Simulation summary

zinc-blende BeSe, platinum substitutional on beryllium (Pt_Be), 1 in 27
functional: optB88-vdW
total spin magnetic moment of the cell: 1.956 μ_B
largest local spin magnetic moment μ_spin: 0.760 μ_B

zircon-type ScVO4 in I41/amd, P substituting for V, 1 in 6
functional: LDA
remark: doubtful: it includes the strain energy of another functional's geometry
energy of substitution: -0.11 eV

Zr₂CrN₃ (010) in Immm, orthorhombic, 9.0 Å film
functional: optPBE-vdW
magnetic moment per atom: 0.42 μB/atom

YZrAs (100) in I4/mmm, tetragonal, 4.0 Å film
functional: HISS
remark: doubtful: it includes the strain energy of another functional's geometry
surface formation energy: 1.48 J/m^2

RhNiZn₂ in P4/mmm, tetragonal
functional: HSE06
electronic DOS in a window of about ±0.4 eV centered on the Fermi energy: 0.252 states/eV per atom

CsMgBi (100) in P4/nmm, tetragonal, 12.5 Å film
functional: HSE12s
calculated minimum vertical band gap: 0.986 eV

FeCoPt (110) in I4mm, tetragonal, 5.7 Å film
functional: HSEsol
remark: doubtful: it includes the strain energy of another functional's geometry
surface formation energy: 2.44 J/m^2

Ga₅AlNP₅ in Pm, monoclinic, neutral phosphorus antisite on the gallium site (P_Ga) (site 4 of 5), 24-atom cell, from the pure elements
functional: PBEsol
defect formation enthalpy ΔH_f: 2.27 eV

fergusonite YNbO₄, sodium substitutional on niobium (Na_Nb), 1 in 4
functional: r2SCAN+rVV10
remark: doubtful: it includes the strain energy of another functional's geometry
energy of substitution: 12.48 eV

antiperovskite Ca3SnO in Pm-3m
functional: SCAN
calculated highest occupied to lowest unoccupied eigenvalue gap: 0.034 eV

Pd₂Au₂AgCu₂ in C2/m, monoclinic
functional: r2SCAN
ΔE_f: -0.10 eV/atom

TaVCrC₂ in R3m, rhombohedral, silicon substitutional on carbon (Si_C) (next to 3 Ta and 3 V), 1 in 14
functional: HISS
electronic DOS in a window of about ±0.4 eV centered on the Fermi energy: 0.343 states/eV per atom

Ga₃SiCN₃ in Pm, monoclinic, neutral nitrogen antisite on the gallium site (N_Ga) (site 1 of 3), 32-atom cell
functional: MS-B86bl
total spin magnetic moment of the cell: 2 μ_B
largest local spin magnetic moment μ_spin: 0.812 μ_B

SrRh₂SiAs in I4mm, tetragonal
functional: PBEsol
B_0: 98 GPa

TaPd₆Te in P4/mmm, tetragonal, neutral interstitial carbon atom (Cᵢ), 32-atom cell, from the pure elements
functional: MS0
remark: doubtful: it includes the strain energy of another functional's geometry
defect formation enthalpy ΔH_f: 2.50 eV

Ga₅Al₃As₂Sb₆ in Pm, monoclinic, germanium substitutional on arsenic (Ge_As) (next to 2 Al and 2 Ga), 1 in 4
functional: r2SCAN
energy of substitution: 1.24 eV

Ti₂NbRu₃, film with its surfaces parallel to the (110) planes, about 9 Å thick ({110} on the underlying cubic axes), with Co for the outermost Ru
functional: PBEsol
electronic DOS in a window of about ±0.2 eV centered on the Fermi energy: 0.737 states/eV per atom

PdF₃ (101̄0) in P321, trigonal, 6.3 Å film
functional: LDA
calculated energy band gap: 0.15 eV

Ti₃AgCu₄ in Pmm2, orthorhombic, neutral copper antisite on the silver site (Cu_Ag), 32-atom cell
functional: r2SCAN
electronic DOS in a window of about ±0.4 eV centered on the Fermi energy: 0.762 states/eV per atom

Ta₃Al₂C (001) in P4₁32, cubic, 5.3 Å film
functional: MS1
remark: doubtful: it includes the strain energy of another functional's geometry
surface formation energy: 2.88 J/m^2

Ti₃Cu₄Si₂ in P6̄2m, hexagonal
functional: PET-MAD-S 1.6 (machine-learned potential)
ΔE_f: -0.45 eV/atom

Pt₇Ag₅ in Cm, monoclinic, zinc substitutional on platinum (Zn_Pt) (site 5 of 7), 1 in 21
functional: r2SCAN
a-axis length: 9.333 angstrom
b-axis length: 2.783 angstrom
c-axis lattice parameter: 14.91 angstrom
⟨d_NN⟩ (dopant site, 12-fold coordination): 2.804 angstrom
relative change in volume per atom: -0.206 %

Au (101̄0), 11.1 Å film
functional: PBEsol
mean nearest-neighbour (NN) spacing: 2.806 angstrom
vertical distance between the film's topmost and bottommost nuclei: 9.576 angstrom
separation of the closest pair of atoms: 2.781 angstrom

Hf₂NiSi₂ in C2/m, monoclinic, neutral interstitial hydrogen atom (Hᵢ), 30-atom cell, from the pure elements
functional: PET-OMat-S (machine-learned potential)
defect formation enthalpy ΔH_f: -0.33 eV

Ti₅C₄O in Immm, orthorhombic
functional: MACE-MPA-0 (machine-learned potential)
remark: without LO-TO splitting
ω_max(Γ): 662 1/cm

gamma-Na₂MoO₄, niobium substitutional on molybdenum (Nb_Mo), 1 in 4
functional: PBEsol
total spin magnetic moment of the cell: 1 μ_B
largest local spin magnetic moment μ_spin: 0.198 μ_B

2H-ScCuO₂, rhenium substitutional on scandium (Re_Sc), 12.5% Re
functional: LDA
total spin magnetic moment of the cell: 2 μ_B
largest local spin magnetic moment μ_spin: 1.006 μ_B

Cs₂MgBr₄ in I4/mmm, tetragonal
functional: PBEsol
min. optical phonon freq. at Γ (imag. as negative): 40.47 1/cm
mean high-frequency relative permittivity: 3.074
directionally averaged long-wavelength refractive index: 1.753
linear birefringence (e-ray index minus o-ray index): -0.025

stannite-type Cu₂HgGeS₄, platinum substitutional on germanium (Pt_Ge), 1 in 4
functional: HSE06
calculated largest gap near E_F: 0.344 eV
calculated highest occupied to lowest unoccupied eigenvalue gap: 0.344 eV
experiment: undoped Cu2HgGeS4 (high-temperature orthorhombic, Pmn21): band gap 1.6 eV

NbPdSi (110) in Pnma, orthorhombic, 4.9 Å film
functional: HISS
work function: 4.54 eV

GdNi2Al5 in C2/m
functional: PBEsol+DMFT
largest lasting magnetic moment of any d shell in the paramagnetic regime: 0.028 μ_B
largest equal-time local magnetic moment of any d shell: 0.937 μ_B
m*/m_band: 1.056

CaHfV₂O₈ in I4̄m2, tetragonal, neutral vanadium vacancy (Vac_V) (site 1 of 2), 36-atom cell
functional: PBEsol
total spin magnetic moment of the cell: 2.999 μ_B